DFT results

Calculations on an H atom (neighbours Ga at 1.64 Å (which has 3 O), Zn at 1.94 Å (3 O); nearest O at 2.82 and 2.85 Å) at an O vacancy holding one H (charge +1; as H on metal; the missing O was bonded to 1 Ga and 3 Zn; nearest metals Ga at 1.8 Å, Zn at 2.0 Å, Zn at 2.3 Å, Zn at 3.1 Å and Ga at 3.4 Å) in amorphous Ga-Zn oxide (Ga:Zn = 1:2) with DFT-r2SCAN (remark: such values missed their lab check, which had only other elements; a learned potential made the glass; includes a lasting rearrangement of the glass) yield a ²H quadrupole coupling C_Q (eQV_zz/h) of 0.064 MHz and a η_Q of 0.24.

With HSE06 on r2SCAN geometries, we obtain for an H atom (neighbours Zn at 1.58 Å (which has 2 O), Zn at 1.75 Å (3 O); nearest O at 2.57 and 2.84 Å) at an O vacancy holding one H (charge +1; as H on metal; the missing O was bonded to 1 Ga and 3 Zn; nearest metals Zn at 1.7 Å, Zn at 2.1 Å, Ga at 2.7 Å, Zn at 2.7 Å and Ga at 3.5 Å) in amorphous In-Ga-Zn-O (In:Ga:Zn = 1:3:6) (remark: such values missed their lab check, which had only other elements; a learned potential made the glass) a ²H quadrupole coupling C_Q (eQV_zz/h) of 0.077 MHz and a η_Q of 0.29.

Calculations on an H atom (neighbours Zn at 1.71 Å (which has 3 O), Zn at 1.73 Å (3 O), Zn at 2.23 Å (3 O); nearest O at 2.60 and 2.81 Å) at an O vacancy holding one H (charge +1; as H on metal; the missing O was bonded to 4 Zn; nearest metals Zn at 1.9 Å, Zn at 2.0 Å, Zn at 2.1 Å, Zn at 2.1 Å and Zn at 3.5 Å) in amorphous oxide of In and Zn in the atomic ratio 1:5 with HSE06 on r2SCAN geometries (remark: such values missed their lab check, which had only other elements; a learned potential made the glass) yield a ²H quadrupole coupling C_Q (eQV_zz/h) of 0.049 MHz and a η_Q of 0.48.

Calculations on an H atom (neighbours Ga at 1.62 Å (which has 3 O), In at 2.25 Å (5 O); nearest O at 2.54 and 2.78 Å) at an O vacancy holding one H (charge +1; as H on metal; the missing O was bonded to 1 In and 2 Ga; nearest metals Ga at 1.8 Å, In at 2.2 Å, Ga at 2.5 Å, Ga at 3.4 Å and Ga at 3.8 Å) in amorphous In-Ga-Zn oxide (In:Ga:Zn = 2:3:1) with LAK on r2SCAN geometries (remark: such values missed their lab check, which had only other elements; a learned potential made the glass) yield a ²H quadrupole coupling C_Q (eQV_zz/h) of 0.072 MHz and a η_Q of 0.20.

With HSE06 on r2SCAN geometries, we obtain for an H atom (of a hydroxyl; nearest O at 1.007 and 1.55 Å; its O has Ga at 1.91 Å (which has 5 O), Ga at 1.95 Å (3 O)) at interstitial H (charge -1; as a hydroxyl; nearest metals Ga at 2.4 Å, Ga at 2.5 Å, Ga at 2.6 Å, Ga at 2.6 Å and Ga at 2.9 Å) in amorphous Ga-Zn oxide (Ga:Zn = 5:1) (remark: such values missed their lab check, which had only other elements; a learned potential made the glass; metals trap two of the electrons; includes a lasting rearrangement of the glass) a ²H quadrupole coupling C_Q (eQV_zz/h) of 0.172 MHz and a η_Q of 0.19.

With LAK on r2SCAN geometries, we obtain for an H atom (of a hydroxyl; nearest O at 0.987 and 1.90 Å; its O has Zn at 2.08 Å (which has 4 O), Zn at 2.08 Å (4 O), In at 2.17 Å (6 O)) at interstitial H (charge +1; as a hydroxyl; nearest metals Zn at 2.5 Å, Zn at 2.5 Å, In at 2.6 Å, In at 2.7 Å and In at 2.8 Å) in amorphous In-Ga-Zn-O (In:Ga:Zn = 1:3:2) (remark: such values missed their lab check, which had only other elements; a learned potential made the glass) a ²H quadrupole coupling C_Q (eQV_zz/h) of 0.227 MHz and a η_Q of 0.02.

Calculations on an H atom (of a hydroxyl; nearest O at 0.990 and 1.78 Å; its O has Ga at 1.92 Å (which has 4 O), Ga at 1.94 Å (5 O)) at interstitial H (charge +1; as a hydroxyl; nearest metals Ga at 2.4 Å, Ga at 2.4 Å, Ga at 2.6 Å, Ga at 2.9 Å and Ga at 2.9 Å) in amorphous oxide of Ga and Zn in the atomic ratio 2:1 with HSE06 on r2SCAN geometries (remark: such values missed their lab check, which had only other elements; a learned potential made the glass; includes a lasting rearrangement of the glass) yield a ²H quadrupole coupling C_Q (eQV_zz/h) of 0.218 MHz and a η_Q of 0.10.

With LAK on r2SCAN geometries, we obtain for an H atom (neighbours Zn at 1.56 Å (which has 3 O), In at 2.03 Å (5 O); nearest O at 2.35 and 2.60 Å) at interstitial H (charge -1; as H on metal; nearest metals Zn at 1.6 Å, In at 2.0 Å, Zn at 2.4 Å, Zn at 2.6 Å and Zn at 3.2 Å) in amorphous In-Ga-Zn-O (In:Ga:Zn = 5:1:6) (remark: such values missed their lab check, which had only other elements; a learned potential made the glass; usually not the lowest form at this charge; includes a lasting rearrangement of the glass) a ²H quadrupole coupling C_Q (eQV_zz/h) of 0.064 MHz and a η_Q of 0.46.